Calculated properties

| Formula | Case | Theory | Remark | Thermodynamic threshold (T = 0 K) [eV] |
|---|---|---|---|---|
| dissociative electron capture by gaseous WCl₃Br₂ to give WCl₃Br + Br⁻ | - | r2SCAN-D4//ωB97X-D3(BJ) | not checked against measurements | -1.06 |
| the gas-phase dissociative electron attachment e⁻ + c-C3F6O → C2F3O (SMILES F[C]1OC1(F)F) + CF3⁻ | parent molecule: hexafluoropropylene oxide | r2SCAN-D4//ωB97X-D3(BJ) | not checked against measurements | 2.35 |